First-principles data

compound, symmetry, case, theory, remark, surface energy γ [J/m^2]
Dy4GaS2, Cmcm, (130) surface, DFT-r2SCAN, -, 0.93
MgPt7Ge2(114) slab, "I4/mmm, tetragonal", -, DFT-r2SCAN, -, 1.55
Ba4Ag3Mn2O4S4, Ibam, (012) surface, DFT-r2SCAN, -, 0.64
Cu2PSe3(112) slab, "Imm2, orthorhombic", -, DFT-r2SCAN, -, 0.27
Sr5Nb4O15(0001) slab, "P-3c1, trigonal", -, r2SCAN+rVV10, -, 0.97
CeTe2I2(101) slab, "C2/m, monoclinic", -, r2SCAN+rVV10, perhaps lowered by a distortion, 0.23
Sc7P3(10-12) slab, "P63mc, hexagonal", -, DFT-r2SCAN, -, 1.33
Li2CdSnSe4, Pmn21, (230) surface, r2SCAN+rVV10, -, 0.38
Ho4RhIn(111) slab, "F-43m, cubic", -, DFT-r2SCAN, -, 1.14
ZrRhCu(130) slab, "Cmcm, orthorhombic", -, DFT-PBEsol, -, 1.78
BiCuMg30O32(100) slab, "P4/mmm, tetragonal", -, DFT-r2SCAN, may be polar, 0.86
Ag5Sn3(001) slab, "Cmcm, orthorhombic", -, DFT-r2SCAN, -, 0.47